Calculations on Si3Ge2Sn [P3m1] with MACE-MPA-0 (machine-learned potential) yield a ΔH_f of 0.07 eV atom⁻¹.
With vdW-DF-C09, we obtain for monostrontium ruthenate (SrRuO3) [#74] a ΔH_f of -2.16 eV atom⁻¹.
With DFT (PBEsol), we obtain for NiIn2O4 [#227] a ΔH_f of -1.24 eV atom⁻¹.
Calculations on Ag5Ti2F13 [#12] with RPBE (remark: doubtful: it includes the strain energy of another functional's geometry) yield a ΔH_f of -2.05 eV atom⁻¹.